First-principles data

Crystal, Symmetry, System, Functional, Remark, Result
carbon-depositing step CCHCH(C)O* → CCHCHO* + C* on the (111) face of iridium, -, -, optB88-vdW//rev-vdW-DF2, the same calculation in rev-vdW-DF2 missed its lab check, activation barrier relative to the adsorbed reactant 0.51 eV
"fluorinated monoclinic ZrO2(-111), with 18.0 F per nm²", -, "band of the antisymmetric Zr-F stretch of F bonded to three Zr (mixed with the Zr-F stretch of F bonded to two Zr; 3 modes per cell), 1.3 nm² cell", PBEsol, -, mean bond length ⟨r⟩ of the stretching bonds 2.187 Å
reaction Ru(CH2CHCHCH2)(CO)3(g) + 4 (CH3)2NNH2(g) → Ru(s) + 4 CH3NCH2(g) + 4 HCN(g) + 3 CO(g) + 7 H2(g), -, -, CCSD(T) with measured sublimation enthalpies, -, reaction enthalpy at 298 K 5.96 eV
production of CF3⁻ plus Te(CF3) by dissociative attachment of a free electron to vapor-phase Te(CF3)2, -, -, PBE0-D3(BJ)//ωB97X-D3(BJ), not checked against measurements, 0 K thermochemical limit for the reaction 0.58 eV
wurtzite AlN, P6_3mc, "Ge_{N} center, charge 0, spin 1/2, about C1 symmetry, nucleus: Ge with 4 Al at 2.24 to 2.28 Å, part of the defect and with the most spin", PBEsol on HSE06 geometries, -, ⁷³Ge NQCC (eQV_zz/h) -124 MHz; integrated spin magnetization in the atom's Voronoi volume 0.421 electrons
cubic Au, Fm-3m, Au-site V at the (111) ISF, PBEsol on r2SCAN geometries, not checked against measurements, "E_seg at the site nearest the fault plane, negative for binding 0.078 eV; minimum segregation energy among sites near the fault, negative if attractive 0.004 eV"
Al(CH3)ClF adsorbed on Al-terminated Al3Ta(110), -, -, detailed balance with unit sticking on r2SCAN+rVV10//rev-vdW-DF2, the same calculation in rev-vdW-DF2 missed its lab check on binding energies, log10 k_des(200 °C) in s⁻¹ -5.9; log10 k_des(300 °C) in s⁻¹ -1.9; log10 k_des(400 °C) in s⁻¹ 0.9
gas-phase dissociative electron attachment e⁻ + Co(allyl)(CO)2 → Co(CO)2⁻ + allyl, -, -, r2SCAN-D4//ωB97X-D3(BJ), not checked against measurements; the double hybrid and the other functionals disagree; a ground state's spin is unsure, 0 K thermochemical limit for the reaction 1.76 eV
amorphous Si3N4 surface with 4.3 NH2 nm⁻² and 4.3 NH nm⁻², -, "tricarbonyl(trimethylenemethane)ruthenium adsorbed on a full inhibitor layer of benzoic acid (bound by PhCOOH + NH2* → C7H5O2* + NH3; 4.3 per nm²), 1.16 nm² cell", ωB97M-V//r2SCAN+rVV10, not checked against measurements; one patch of a glass that a learned potential made; the slab has a lower form, "adsorption energy of the intact molecule, negative when bound -0.57 eV"
gaseous InMe2Cl, -, name: chlorodimethylindium, ωB97X-D3(BJ), -, zero-point energy E_ZP 1.977 eV
amorphous gallium-zinc oxide (1:1 Ga:Zn), -, "Zn atom (bonded to 4 O; 3.27 Å from the defect) at interstitial H (charge -1; as H on metal; nearest metals Zn at 1.6 Å, Ga at 2.6 Å, Zn at 2.6 Å, Zn at 3.0 Å and Ga at 3.1 Å)", r2SCAN, such values missed their lab check; a learned potential made the glass; usually not the lowest form at this charge, QCC C_Q for Zn-67 20.6 MHz; asymmetry parameter η of the electric field gradient tensor 0.27
low-density a-InGaZnO4 model with ρ = 4.75 g·cm⁻³, -, "O atom (bonded to 2 In and 1 Ga; 3.77 Å from the defect) at interstitial H (charge -1; as H on metal; nearest metals Ga at 1.7 Å, In at 2.0 Å, In at 2.4 Å, In at 3.2 Å and Ga at 3.4 Å)", r2SCAN, "not checked against measurements; a learned potential made the glass; usually not the lowest form at this charge; without the cell's charged background, about 0.2 eV higher per unit of positive charge; with the core hole its sign may differ", "initial-state oxygen 1s core-electron binding energy minus its mean value in the film without defects 0.19 eV; O 1s binding energy shift without final-state effects, relative to the same atom in the absence of the defect -0.08 eV"
cleavage of the Al–Sb bond by H3PO4 in water for the Al(OH)2(H2O)-SbH2 cluster model of AlSb, -, "3 further explicit waters, etchant at 1 mol/L, a path on which the metal first binds the new group", ωB97M-V/SMD//B3LYP-D4, "this method missed its lab check; the metal has fewer neighbors than in many solids, so may react far more easily than its film; the metal may hold too few waters; ωB97M-V's barriers on metals are below measured ones", ΔG‡ at 25 °C (maximum rise in G from the reactants or any prior minimum) 34.9 kJ/mol; per-bond log10 TST rate (rate in s⁻¹) for 1 M etchant at T = 25 °C 6.7
gaseous NbMe2, -, name: dimethylniobium, PBE0-D3(BJ)//ωB97X-D3(BJ), not checked against measurements, ionization energy without geometry relaxation 6.90 eV; IE_ad 6.67 eV; VEA 0.34 eV
zinc-blende GeSi, -, N_{Ge} center, DD-RSH-CAM, -, "minimum N–Si interatomic distance in charge state +1 2.04 Å; off-center distance of the N dopant, charge state +1 0.01 Å; minimum N–Si interatomic distance in charge state 0 1.84 Å; off-center distance of the N dopant, charge state 0 0.51 Å; minimum N–Si interatomic distance in charge state -1 1.80 Å; off-center distance of the N dopant, charge state -1 0.71 Å"
amorphous organosilicate dielectric (SiCOH) with a CH2 bridge fraction of 0.25 (model composition Si32C16O48H32), -, "one H2O molecule, at one cell's bottleneck, in a ring of 9 Si, 1 C and 8 O atoms, centred 2.16 Å from the nearest atom of the undisturbed glass, closest contact H to O 1.68 Å, at the transition state", r2SCAN+rVV10, the glass is a bond-switching model, "highest harmonic frequency of the guest (host atoms fixed) 3830 1/cm; harmonic vibrational frequency of the guest's 2nd highest mode with the glass atoms frozen 3650 1/cm; ω_harm of the guest (3rd highest mode, fixed host) 1580 1/cm; 4th highest harmonic frequency of the guest (host atoms fixed) 740 1/cm; 5th highest harmonic frequency of the guest (host atoms fixed) 520 1/cm; 6th highest harmonic frequency of the guest (host atoms fixed) 420 1/cm"
"SiHMe(OEt)2 adsorbed on hydroxylated α-Al2O3(0001), with 15.3 bridging OH per nm²", -, "coverage 0.73 per nm², intact", RPBE-D3//r2SCAN+rVV10, not checked against measurements, "E_slab+ads − E_slab − E_ads,free -1.06 eV"
clean (0001) surface of ruthenium versus AlN(0001) with 3/4 ML of NH2 and 1/4 ML of NH3 bound atop the surface Al atoms, -, "initial uptake of tricarbonyl(trimethylenemethane)ruthenium with no inhibitor, precursor at 10 Pa", transition-state theory on r2SCAN+rVV10 (no better than guessing on published processes), "this method missed its lab check on sticking probabilities; first steps on ideal surfaces, not a film's selectivity; this approach missed its lab check on selectivity; uptake on AlN may be too low; uptake on Ru(0001) may be too high", decadic logarithm of the uptake rate ratio r(Ru(0001))/r(AlN) at 150 °C 19.8; decadic logarithm of the uptake rate ratio r(Ru(0001))/r(AlN) at 250 °C 16.8; decadic logarithm of the uptake rate ratio r(Ru(0001))/r(AlN) at 350 °C 14.6
orthorhombic La3Os, Pnma, "r2SCAN structure, axes c < a < b", PBEsol + Boltzmann transport with a constant mean free path, the same calculation in r2SCAN missed its lab check, effective carrier density derived from the magnitude of the averaged Hall coefficient at 295 K 1.03 ×10²² cm⁻³; Hall mobility per nanometre of carrier mean free path (T = 295 K) 1.99 cm2/V·s
an O vacancy with added H near the interface of amorphous Al2O3 on amorphous InGaZn4O7, -, 0.7 Å into the amorphous Al2O3 from interface 1, HISS, one site in one model; a metastable level in HSE06; the passivant doesn't stay bonded at the defect; includes a wider rearrangement of the stack; its depth differs with its charge; the same calculation in HSE06 missed its lab check, "ε(+2/+1) − E_VBM, a-InGaZn4O7 1.58 eV"
amorphous phase of In-Ga-Zn-O with 2:1:1 cation stoichiometry, -, "O atom (bonded to 1 In and 2 Ga at 1.82 to 2.19 Å), defect-free, quenched sample 4", r2SCAN with semicore states, such values missed their lab check; a learned potential made the glass, ¹⁷O quadrupole coupling constant (C_Q) 4.18 MHz
gas-phase ion-pair formation e⁻ + SbH2(iPr) → SbH(iPr)⁺ (rearranged) + H⁻ + e⁻, -, -, r2SCAN-D4//ωB97X-D3(BJ), not checked against measurements, 0 K thermochemical limit for the reaction 9.69 eV
bcc Mo Σ5 (210)[001] symmetrical tilt grain boundary with Cu impurity, -, one solute atom per 0.89 nm², RPBE, only its sign in r2SCAN was checked against measurements, "Rice-Wang change in work of separation per solute atom, solute at its most stable site on either fracture surface (negative if embrittling) -0.82 eV"
the reaction (Cp)* → cyclo[CCHCHCHCH]* + H* on W(110), -, -, harmonic transition-state theory on r2SCAN+rVV10//rev-vdW-DF2, the same calculation in rev-vdW-DF2 missed its lab check on barriers, "log10 k_f(200 °C) in s⁻¹ 4.9; log10 k_f(300 °C) in s⁻¹ 6.5; log10 k_f(400 °C) in s⁻¹ 7.5; log10(k_rev/s⁻¹) at 300 °C, per site at unit coverages 1.8"